{"compound": "amorphous Ge–As–Se (26 at.% Ge, 15 at.% As and 59 at.% Se)", "method": "r2SCAN+rVV10", "remark": "a learned potential made the glass; its conductivities tend to be high", "Cahill-Pohl minimum thermal conductivity at 300 K [W/(m K)]": 0.27, "Cahill-Pohl minimum thermal conductivity at high temperature [W/(m K)]": 0.28, "longitudinal speed of sound [km/s]": 2.29, "transverse speed of sound [km/s]": 1.25}
{"compound": "amorphous Si52Al24B24 oxide", "method": "r2SCAN+rVV10", "remark": "a learned potential made the glass", "density [g/cm³]": 2.222, "Young's modulus [GPa]": 56.461, "mean coordination of the cations": 3.800, "mean bond length [Å]": 1.609, "formation energy [eV/atom]": -2.891}
{"compound": "amorphous ZrSiHfOx (Zr:Si:Hf = 69:26:5)", "method": "r2SCAN+rVV10", "remark": "a learned potential made the glass", "density [g/cm³]": 4.81}
{"compound": "amorphous Si–B–N–O (30 at.% Si, 42 at.% B, 19 at.% N and 9 at.% O, density 2.638 g/cm³)", "method": "r2SCAN+rVV10", "remark": "a learned potential made the glass", "pressure [GPa]": 1.6}
{"compound": "amorphous ZrYOx (Zr:Y = 93:7)", "method": "r2SCAN+rVV10", "remark": "a learned potential made the glass", "harmonic heat capacity (100 K) [J/(g K)]": 0.175, "harmonic heat capacity (150 K) [J/(g K)]": 0.279, "harmonic heat capacity (200 K) [J/(g K)]": 0.359, "harmonic heat capacity (250 K) [J/(g K)]": 0.418, "harmonic heat capacity (300 K) [J/(g K)]": 0.460, "harmonic heat capacity (400 K) [J/(g K)]": 0.512}
{"compound": "amorphous Ta₀.₆₈Si₀.₁₃Ti₀.₁₃Ga₀.₀₆Ox", "method": "r2SCAN+rVV10", "remark": "a learned potential made the glass", "density [g/cm³]": 6.30}
{"compound": "amorphous Si₀.₈₇₇N₀.₁₂₃:H (27 at.% H, density 2.093 g/cm³)", "method": "r2SCAN+rVV10", "remark": "a learned potential made the glass; this method failed its lab check; its conductivities tend to be low", "Allen-Feldman thermal conductivity (100 K) [W/(m K)]": 0.338, "Allen-Feldman thermal conductivity (150 K) [W/(m K)]": 0.439, "Allen-Feldman thermal conductivity (200 K) [W/(m K)]": 0.500, "Allen-Feldman thermal conductivity (250 K) [W/(m K)]": 0.537, "Allen-Feldman thermal conductivity (400 K) [W/(m K)]": 0.589, "Allen-Feldman thermal conductivity (500 K) [W/(m K)]": 0.603}
{"compound": "amorphous Si87B13 oxynitride with 28% N", "method": "r²SCAN", "remark": "a learned potential made the glass", "static dielectric constant": 4.654}
{"compound": "amorphous indium tin gallium oxide (In₀.₅₈Sn₀.₃₃Ga₀.₀₉O₁.₆₆₅)", "method": "r2SCAN+rVV10", "remark": "a learned potential made the glass", "harmonic heat capacity (500 K) [J/(g K)]": 0.432, "harmonic heat capacity (600 K) [J/(g K)]": 0.446}
{"compound": "amorphous As–Sb–Te (29 at.% As, 20 at.% Sb and 51 at.% Te)", "method": "r2SCAN+rVV10", "remark": "a learned potential made the glass", "harmonic heat capacity (100 K) [J/(g K)]": 0.180, "harmonic heat capacity (150 K) [J/(g K)]": 0.201, "harmonic heat capacity (200 K) [J/(g K)]": 0.211, "harmonic heat capacity (250 K) [J/(g K)]": 0.215, "harmonic heat capacity (300 K) [J/(g K)]": 0.218, "harmonic heat capacity (400 K) [J/(g K)]": 0.221}
{"compound": "amorphous Zn₀.₄₂Zr₀.₃In₀.₂₈Ox", "method": "r2SCAN+rVV10", "remark": "a learned potential made the glass; this method failed its lab check; its conductivities tend to be low", "Allen-Feldman thermal conductivity at 300 K [W/(m K)]": 0.861, "thermal diffusivity at 300 K [mm²/s]": 0.334}
{"compound": "amorphous Ni–W–Si (68 at.% Ni, 5 at.% W and 27 at.% Si)", "method": "r²SCAN", "remark": "a learned potential made the glass; some cells are partly ordered", "harmonic heat capacity (100 K) [J/(g K)]": 0.218, "harmonic heat capacity (150 K) [J/(g K)]": 0.302, "harmonic heat capacity (200 K) [J/(g K)]": 0.349, "harmonic heat capacity (250 K) [J/(g K)]": 0.377, "harmonic heat capacity (300 K) [J/(g K)]": 0.394, "harmonic heat capacity (400 K) [J/(g K)]": 0.413}
{"compound": "amorphous Si82Al10Ba8 oxynitride with 69% N", "method": "r2SCAN+rVV10", "remark": "a learned potential made the glass", "density [g/cm³]": 3.24}
{"compound": "amorphous Ge–Te–Se (47 at.% Ge, 25 at.% Te and 28 at.% Se)", "method": "r2SCAN+rVV10", "remark": "a learned potential made the glass; this method failed its lab check; its conductivities tend to be low", "Allen-Feldman thermal conductivity at 300 K [W/(m K)]": 0.182, "thermal diffusivity at 300 K [mm²/s]": 0.129}
{"compound": "amorphous Ge–As–Se (28 at.% Ge, 15 at.% As and 57 at.% Se)", "method": "r2SCAN+rVV10", "remark": "a learned potential made the glass", "density [g/cm³]": 4.328, "Young's modulus [GPa]": 19.548, "mean coordination": 2.707, "mean bond length [Å]": 2.408, "formation energy [eV/atom]": -0.139}
{"compound": "amorphous ZrYOx (Zr:Y = 88:12)", "method": "r2SCAN+rVV10", "remark": "a learned potential made the glass", "density [g/cm³]": 5.62}